Within PBE, hexagonal yttrium disilicide (remark: doubtful: it includes the strain energy of another functional's geometry) is found to have a formation energy of -0.5 eV/atom.
The (100) surface of Ta2O5 (space group Cmmm) (5.8 Å film) was studied in PBEsol, where its ionization potential equals 6.1 eV.
The (010) surface of In3Al2P3As2 (space group Cm) (4.1 Å film) was studied in PBE, where its ionization potential equals 5.4 eV.
A neutral O vacancy (3-fold site) in M'-YTaO4 (space group P2/c) (24-atom cell, from the pure elements) was studied in PBE, where its formation energy equals 6.5 eV.